| Crystal | Space group | Functional | θD^el [K] |
|---|---|---|---|
| orthorhombic NiPSe | Pmn21 | GGA-PBEsol | 405.3 |